SrCaCu₂As₂ [P3̄m1, No. 164], +1.5% strain applied along the [0001] axis by r²SCAN → volume per atom 21.3 Å³/atom
MgCd3S4 [R3m] by r²SCAN → volume per atom 24.7 Å³/atom
Fe₄IrAl₅ [P4/mmm, No. 123], (001) in-plane biaxial strain of +0.8% by PET-OMat-S (machine-learned potential) → volume per atom 12.3 Å³/atom
In₃Ga₄P₄As₃ [R3m, No. 160] by SevenNet-l3i5 (machine-learned potential) → volume per atom 24.5 Å³/atom
SrVF₆ [R3̄m, No. 166] by HSE → volume per atom 13.0 Å³/atom
MgHfZnCd [I4/mmm, No. 139] by r²SCAN → volume per atom 19.0 Å³/atom
1T-HfSe2 [P-3m1] by rev-vdW-DF2 → volume per atom 24.8 Å³/atom
Cd₂Zn₆SeSTe₆ [Cm, No. 8] by SevenNet-l3i5 (machine-learned potential) → volume per atom 29.2 Å³/atom
TaVGe [P6̄2m, No. 189] by HSE (remark: doubtful) → volume per atom 15.4 Å³/atom
CrTaN₂ [Cm, No. 8] by MACE-MPA-0 (machine-learned potential) → volume per atom 9.8 Å³/atom
Sn₂Ge₂SSe₃ [I4/mmm, No. 139], under 2 GPa pressure by SCAN → volume per atom 23.3 Å³/atom
orthorhombic MgSiN2 [Pna21], at 2 GPa by HSE → volume per atom 10.4 Å³/atom